Calculated properties

- aluminum nitride in P63mc, substitutional Sn solute on the Al site at the (0001) deformation fault (I2), in the q = +1 charge state: HSE06 on r2SCAN geometries (remark: not checked against measurements) segregation energy (on the site nearest the fault plane, negative if bound, from the side of the polar fault on which the guest's energy is lower) 0.144 eV, segregation energy (on the lowest site near the fault, negative if bound, from the side of the polar fault on which the guest's energy is lower) -0.003 eV
- freestanding ZrO2 membrane with (001) faces and 5 cation layers, derived from the polar oIII polymorph (Pca2_1), bulk polarization along c, pristine surfaces, named by the polarization of the unrelaxed slab: r2SCAN on r2SCAN+rVV10 geometries (remark: not checked against measurements; the film left that phase as it relaxed, and what it became depends on the search) excess energy per surface area (mean of both faces, relative to the crystal) 1.804 J/m², energy relative to the bulk monoclinic (P21/c) phase 651.0 meV per cation, vacuum level at the polarization's positive face minus that at its negative face -0.24 eV
- gaseous aluminium trifluoride (AlF3), Al atom (bonded to 3 F), isolated-molecule calculation: PBEsol ΔSCF on r2SCAN+rVV10 geometries (remark: its lab check passed, but lacked some of these elements) core-level Al 2p3/2 binding-energy shift (relative to Al bonded to 3 Cl in gaseous AlCl3) 0.97 eV
- an extra Pb atom in fluorosilicate glass (SiOF) with 7% F, Fermi level at mid-gap: PBEsol on r2SCAN geometries (remark: not checked against measurements; the glass is a bond-switching model) most stable charge state 1 e
- SiMe2Cl2 adsorbed on α-cristobalite SiO2(101) with 2.4 OSiMe3 and 2.4 OH per nm², coverage 0.61 × 10¹⁴ cm⁻², molecular state: r2SCAN+rVV10 (remark: one of several forms of this termination) net Bader charge on the adsorbate 0.00 e, vacuum level shift on adsorption 0.03 eV
- IGZO in P2/m, Sn-F pair (Sn_Ga–F_i), cation-ordered structure, lowest-energy configuration for each charge state: hybrid DFT (HSE06) (remark: the supercell may bias an open shell's anisotropy; not checked against measurements) transition level above the valence band top at a hydrostatic volume change of -1.5% (+1/0) 0.561 eV, transition level above the valence band top at a hydrostatic volume change of +1.5% (+1/0) 0.726 eV, transition level above the valence band top at -2% biaxial strain in the (001) plane (+1/0) 0.693 eV, transition level above the valence band top at +2% biaxial strain in the (001) plane (+1/0) 0.549 eV, transition level above the valence band top at -1% strain under uniaxial stress along [100] (+1/0) 0.646 eV, transition level above the valence band top at +1% strain under uniaxial stress along [100] (+1/0) 0.643 eV
- molecule of O2 occupying an interstice in an amorphous oxide of In and Zn in the atomic ratio 1:1, at a site beside a void where it rests at charge -1 as a superoxide ion, with O bonded to Zn at 1.99 Å, Zn at 2.09 Å, and O bonded to Zn at 2.32 Å, In at 2.41 Å: HISS (remark: a learned potential made the glass; not checked against measurements, and a related check on crystals missed; one site in one model; includes a lasting rearrangement of the glass) transition level below conduction band (-1/-2) 1.54 eV
- conversion of adsorbed BH3 and adsorbed chlorine into adsorbed BH2 and adsorbed HCl on Mo(321): RPBE//rev-vdW-DF2 (remark: not checked against measurements) reaction energy (each species adsorbed separately) 2.08 eV
- an isolated pair of neutral I and Re atoms, lowest electronic state found: scalar-relativistic r2SCAN highest occupied orbital energy (0.4 Å apart) -5.51 eV, highest occupied orbital energy (0.45 Å apart) -4.90 eV, highest occupied orbital energy (0.5 Å apart) -4.66 eV, highest occupied orbital energy (0.6 Å apart) -3.00 eV, highest occupied orbital energy (0.7 Å apart) -3.29 eV, highest occupied orbital energy (0.8 Å apart) -3.94 eV
- SiBr2 adspecies on the Si termination of C54 TiSi2(111): r2SCAN+rVV10//rev-vdW-DF2 (remark: the same calculation in rev-vdW-DF2 missed its lab check; some starts fell apart, so it may be short-lived) adsorption energy (negative if bound) -2.28 eV, formation energy (against HBr(g), SiH4(g) and H2(g)) -2.22 eV
- iridium in Fm-3m, under [110] uniaxial tensile stress: DFT (r2SCAN) (remark: past the first instability in r2SCAN) strain energy (at 8.8% tensile strain) 143.3 meV/atom, strain energy (at 10% tensile strain) 175.1 meV/atom, strain energy (at 11.2% tensile strain) 206.7 meV/atom, strain energy (at 12.5% tensile strain) 237.2 meV/atom
- t-ZrO2 (101) slab in vacuum (P42/nmc, 6 cation layers), Miller indices based on a 3.6 × 3.6 × 5.2 Å unit cell, unpassivated, 2 Y_Zr + 1 V_O per 45 Å² cell, Y in the surface cation layer: r2SCAN+rVV10 (remark: not checked against measurements; the k-mesh can miss a band edge) ionisation energy (face near the dopants) 6.58 eV, ionisation energy (far face) 7.06 eV, electron affinity (face near the dopants) 2.40 eV, electron affinity (far face) 2.88 eV, theoretical band gap (counting any surface states) 4.18 eV
- Si(100) (2×1) reconstructed surface with every dimer atom capped by one H, reaction Si-H* + Si3H8 → Si-SiH3* + SiH3(SiH3), slab cell with a surface area of 1.18 nm²: r2SCAN+rVV10 length of the new Si-Si bond in the product 2.34 Å
- SiC in P63mc, stacking fault (2,3) on (0001), 6H polytype, Zhdanov numbers counted towards the Si face: LDA on r2SCAN geometries (remark: not checked against measurements) fault energy -1.0 mJ/m²
- gas-phase reaction AlH3 + HF → AlH2F + H2: transition-state theory on CCSD(T)//PBE0-D3(BJ) (remark: not checked against measurements; the reactants first form a complex; the barrier from the reactants' complex may be much higher) log10 of the rate per molecule in s⁻¹ under 100 Pa of the co-reactant (200 °C) 6.9, log10 of the rate per molecule in s⁻¹ under 100 Pa of the co-reactant (300 °C) 6.4, log10 of the rate per molecule in s⁻¹ under 100 Pa of the co-reactant (400 °C) 6.0
- HfO2 (polar orthorhombic Pca2₁) doped with Ca on 6.25% of the cation sublattice and charge-balanced by vacancies on 3.12% of O sites, no applied stress, random alloy modelled by one Hf30Ca2O62 SQS, single-domain, axis convention: 1 the longest axis, 3 parallel to P on the fluorite-referenced branch: hybrid DFT (HSE06) (remark: not checked against measurements) elastic constant C11 345 GPa, elastic constant C22 384 GPa, elastic constant C33 390 GPa, elastic constant C23 127 GPa, elastic constant C13 105 GPa, elastic constant C12 135 GPa
- Cl_O in amorphous In-Ga oxide (In:Ga = 1:5), 3-fold O site, pre-defect distances 1.85/1.86 Å to Ga and 2.18 Å to In: DFT (r2SCAN) (remark: a learned potential made the glass; not checked against measurements; one site in one model; includes a lasting rearrangement of the glass) transition level below conduction band (+1/-1) -0.79 eV
- anosovite-type tantalum(V) nitride, Sn dopant on a Ta site (Sn_Ta), 8f Wyckoff site, 6 N neighbours, mean distance 2.09 Å: DFT (r2SCAN) Bader charge of the Sn atom (defect charge +3) 2.29 e, Bader charge of the Sn atom (defect charge -1) 2.31 e
- cubic indium sesquioxide, Fe dopant on an In site (Fe_In), on In bonded to 6 O at 2.18 Å on average, magnetization 3 μB per cell at charge +2 and 4 μB per cell at charge +1, not the lowest-energy form at charge +1: DFT (r2SCAN) (remark: a lower electronic state was found; such energies were too low in their lab check) vertical emission energy if radiative (electron capture at charge +2) 0.30 eV
- SiF2CH3* dissociation to SiFCH3* + F* at the (0001) surface of ruthenium: r2SCAN+rVV10//rev-vdW-DF2 (remark: the same calculation in rev-vdW-DF2 missed its lab check) activation barrier from the adsorbed reactant 1.08 eV
- amorphous Ga-Zn oxide (Ga:Zn = 5:1), O atom (of a hydroxyl; neighbours Ga at 1.88 Å (which has 4 O), Ga at 2.00 Å (5 O); H at 0.975 Å; 0.97 Å from the defect) at interstitial H (charge -1; as a hydroxyl; nearest metals Ga at 2.4 Å, Ga at 2.6 Å, Ga at 2.6 Å, Ga at 2.8 Å and Zn at 2.8 Å): HSE06 ΔSCF on r2SCAN geometries (remark: a learned potential made the glass; it may ionize in a larger cell; metals trap two of the electrons, and in HSE06 such forms are almost never as stable as charge +1; includes a lasting rearrangement of the glass; without the cell's charged background, about 0.2 eV higher per unit of positive charge) core-level O 1s binding-energy shift (relative to its element's mean in the defect-free film) 1.58 eV
- the gas-phase ion-pair formation e⁻ + TiCl(OH)2 → TiCl(OH)⁺ + OH⁻ + e⁻: B2GP-PLYP-D3(BJ)//ωB97X-D3(BJ) (remark: not checked against measurements) thermochemical threshold energy at 0 K 10.73 eV
- the gas-phase dissociative electron attachment e⁻ + SiMe3(CH2Ph) → SiMe3 + CH2Ph⁻: PBE0-D3(BJ)//ωB97X-D3(BJ) (remark: not checked against measurements) thermochemical threshold energy at 0 K 2.46 eV
- zero-bias junction of w-Al0.75Sc0.25N(0001) with Ta-terminated TaN(111) on both sides, film thickness: 8 cation planes, alloy order: zigzag minority-cation chains, electrodes: rock-salt TaN strained to the film, interfaces: abrupt, single domain, plane order: tail to head of P: r2SCAN+rVV10 (remark: not checked against measurements; an electrode reconstructed) mean cation Bader charge in cation plane 1 2.24 e, mean cation Bader charge in cation plane 2 2.26 e, mean cation Bader charge in cation plane 3 2.26 e, mean cation Bader charge in cation plane 4 2.26 e, mean cation Bader charge in cation plane 5 2.26 e, mean cation Bader charge in cation plane 6 2.26 e